Computed values

When RhSr2BaO5 (0 1 0) in Immm (8.9 Å film) is calculated with HSE06, the E_vac − EF is 4.19 eV.
When GaFrP (1 0 0) in Immm (3.9 Å film) is calculated with PBEsol, the VBM depth below vacuum is 3.52 eV.
When Ti6NbMoCo4 in I4/mmm is calculated with LDA (remark: doubtful: it includes the strain energy of another functional's geometry), the formation enthalpy is -0.30 eV atom⁻¹.
We ran DD-r2SCANH on P incorporated on the S sublattice (site 3 of 3) in AlLa3MgS7 in P6_3 (1 in 14) (remark: doubtful) and found that its theoretical width of the largest electronic gap close to EF is 1.790 eV.
When Pt incorporated on the Ni sublattice in Ni2Ba3O6 in I4/mmm (1 in 8) is calculated with HISS, the total spin magnetic moment of the cell is 10 μ_B and the maximum local spin moment is 1.490 μ_B.
We ran HSE06 on the (110) surface of Ag4Cu in P4/mmm (8.0 Å film) and found that its E_vac − EF is 4.10 eV.
We ran PBEsol+DMFT on a neutral vacancy on the P sublattice (9-fold site) in V6HfP4 in P-6m2 (33-atom cell) and found that its largest paramagnetic-state d-shell local moment at long times is 0.278 μ_B and its instantaneous d-shell moment (maximum over sites) is 1.867 μ_B.
When Au incorporated on the Ag sublattice (next to 7 Ag and 6 Cu) in Cu3Ag5 in Pmm2 (1 in 20) is calculated with SG4, the density of states within about 0.4 eV of the Fermi energy is 0.283 states/eV per atom.